Simulation summary

crystal  space group  theory  volume [Å³/atom]
AuSb2O6  C2/m, no. 12  r2SCAN+rVV10  13.0
MgNiFeSnSe4  Pmmn  r2SCAN+rVV10  21.6
titanium iridium fluoride TiIrF5  Cmmm, no. 65  r2SCAN+U  17.3
indium tantalum nitride InTa2N2  P21/c, no. 14  r²SCAN  13.7
Y-V-Ni compound YVNi  P4/nmm, no. 129  r²SCAN  18.5
copper carbide CuC  Cmce, no. 64  r2SCAN+rVV10  13.2
La-Mo-Ga compound LaMoGa  P4/nmm, no. 129  r²SCAN  22.6
titanium niobium carbide Ti5NbC5  C2/m, no. 12  r²SCAN  11.3